- [YF(OH)(H2O)6]⁺(aq), dodecahedral, singlet: ωB97M-V/SMD//B3LYP-D4 with no outer waters ε_HOMO -10.260 eV, LUMO level (possibly a diffuse orbital) 0.404 eV, continuum solvation energy -419.2 kJ mol⁻¹, dipole moment about the center of mass 12.08 D
- C10H16N2O8(aq), singlet, protonated at amine N ×2 and carboxyl O ×2; ligand, in any protonation state: ethylenediaminetetraacetate: ωB97M-V/SMD//B3LYP-D4 with no outer waters ε_HOMO -10.020 eV, LUMO level (possibly a diffuse orbital) 0.811 eV, continuum solvation energy -289.6 kJ mol⁻¹, electric dipole moment 15.64 D
- aqueous C2H3N3, singlet, protonated at ring N; ligand, in any protonation state: 1,2,3-triazole: ωB97M-V/SMD//B3LYP-D4 with no outer waters ε_HOMO -9.807 eV, LUMO level (possibly a diffuse orbital) 1.393 eV, continuum solvation energy -44.7 kJ mol⁻¹, electric dipole moment 6.31 D
- aqueous [Hf(HPO4)(H2O)6]²⁺, dodecahedral, singlet, ligand bound by 2 phosphoryl O, protonated at phosphoryl O; ligand, in any protonation state: phosphate: ωB97M-V/SMD//B3LYP-D4 with no outer waters ε_HOMO -10.880 eV, LUMO level (possibly a diffuse orbital) 0.328 eV, continuum solvation energy -1161.4 kJ mol⁻¹, dipole moment about the center of mass 26.72 D
- aqueous [MoO3(C2H4NO2)(C2H5NO2)]⁻, distorted octahedral, singlet, ligand bound by 1 amine N and 2 carboxyl O, protonated at amine N; ligand, in any protonation state: glycinate: ωB97M-V/SMD//B3LYP-D4 with no outer waters ε_HOMO -9.947 eV, LUMO level (possibly a diffuse orbital) 0.738 eV, continuum solvation energy -442.3 kJ mol⁻¹, dipole moment about the center of mass 22.86 D
- [Hf(C10H12N2O8)(H2O)2] in water, dodecahedral, singlet, ligand bound by 2 amine N and 4 carboxyl O; ligand, in any protonation state: ethylenediaminetetraacetate: ωB97M-V/SMD//B3LYP-D4 with no outer waters ε_HOMO -10.386 eV, LUMO level (possibly a diffuse orbital) 0.604 eV, continuum solvation energy -233.0 kJ mol⁻¹, electric dipole moment 2.62 D
- C3H6NO2S(1−) (solvent: water), singlet, protonated at thiol S; ligand, in any protonation state: L-cysteinate: ωB97M-V/SMD//B3LYP-D4 with no outer waters ε_HOMO -8.925 eV, LUMO level (possibly a diffuse orbital) 0.989 eV, continuum solvation energy -290.7 kJ mol⁻¹, dipole moment about the center of mass 11.47 D
- Zr(C2H6O7P2)(H2O)6²⁺ (aq), square antiprismatic, singlet, ligand bound by 2 phosphoryl O, protonated at alcohol O and phosphoryl O ×2; ligand, in any protonation state: 1-hydroxyethane-1,1-diphosphonate: ωB97M-V/SMD//B3LYP-D4 with no outer waters ε_HOMO -10.354 eV, LUMO level (possibly a diffuse orbital) 0.335 eV, continuum solvation energy -1084.1 kJ mol⁻¹, dipole moment about the center of mass 32.96 D
- [TiOF2(OH)2]²⁻(aq), distorted square pyramidal, singlet: ωB97M-V/SMD//B3LYP-D4 with no outer waters ε_HOMO -9.746 eV, LUMO level (possibly a diffuse orbital) 0.932 eV, continuum solvation energy -920.0 kJ mol⁻¹, dipole moment about the center of mass 3.16 D
- [La(OH)4(H2O)]⁻ anion in water, distorted trigonal bipyramidal, singlet: ωB97M-V/SMD//B3LYP-D4 with no outer waters ε_HOMO -9.672 eV, LUMO level (possibly a diffuse orbital) 0.587 eV, continuum solvation energy -398.2 kJ mol⁻¹, dipole moment about the center of mass 6.91 D
- In(C2H3N3)(H2O)5³⁺ (aq), octahedral, singlet, ligand bound by 1 ring N, protonated at ring N; ligand, in any protonation state: 1,2,3-triazole: ωB97M-V/SMD//B3LYP-D4 with no outer waters ε_HOMO -10.700 eV, LUMO level (possibly a diffuse orbital) -0.134 eV, continuum solvation energy -1794.5 kJ mol⁻¹, dipole moment about the center of mass 7.27 D
- [SnCl2(OH)4]²⁻(aq), octahedral, singlet: ωB97M-V/SMD//B3LYP-D4 with no outer waters ε_HOMO -9.699 eV, LUMO level (possibly a diffuse orbital) 0.423 eV, continuum solvation energy -812.6 kJ mol⁻¹, dipole moment about the center of mass 3.25 D